compound  case  theory  remark  result
monolayer MoS2 with a Ta2O5(100) (C2/c) overlayer  -  r2SCAN+rVV10  an idealized interface; this method failed its lab check  relaxed-ion interfacial 1/C 8.5 m²/F; relaxed-ion EOT penalty 2.9 angstrom
film of CdSnAs2(110) (I-42d) on WSe2(0001) (P6_3/mmc)  -  r2SCAN+rVV10 with HSE06 band edges  -  valence band lineup (CdSnAs2 measured from WSe2) 0.06 eV; conduction band lineup (CdSnAs2 measured from WSe2) -1.16 eV
CaB2O4(101) (Pbcn) with a SrHg(100) (Pm-3m) overlayer  -  r2SCAN+rVV10  this method failed a lab check: work of separation  work of separation (WoS) 0.65 J/m²
β-Ga1.25Al0.75O3/β-In0.25Al0.75GaO3 heterostructure, strained to β-Ga2O3 (010)  -  a dielectric-dependent hybrid+SOC  -  conduction band lineup (β-In0.25Al0.75GaO3 measured from β-Ga1.25Al0.75O3) -0.241 eV; computed band gap of β-Ga1.25Al0.75O3 5.781 eV; computed band gap of β-In0.25Al0.75GaO3 5.541 eV
Sn in place of In at the interface of TiN(001) on InP(001)  1.43×10¹⁴ per cm²  DFT-HSE06  an idealized interface; the same calculation in r2SCAN failed its lab check on Si and Ge  substitutional impurity energy on the indium site in the bulk region of InP, referenced to the principal interface site 0.60 eV; E(In site, 4th atomic layer of InP) − E(main interface site) 0.24 eV; energy at the In site in the second atomic layer of InP relative to the main interface site 0.00 eV
TiN(100) (Fm-3m)/HfGeO4(001) (I4_1/a)  -  r2SCAN+rVV10 with HSE06 band edges  this method failed a lab check: a barrier's change between two metals on one substrate  n-type SBH 1.08 eV; p-type SBH 5.17 eV
Se(10-10) (P3_121) with a HoS(100) (Fm-3m) overlayer  -  r2SCAN+rVV10  -  smallest cross-interface atomic separation 2.74 angstrom; dipole-induced potential shift at the interface -2.25 eV
film of KCl(100) (Fm-3m) on TiCoSb(110) (F-43m)  -  r2SCAN+rVV10 with HSE06 band edges  -  valence band lineup (KCl measured from TiCoSb) -4.77 eV; conduction band lineup (KCl measured from TiCoSb) 0.43 eV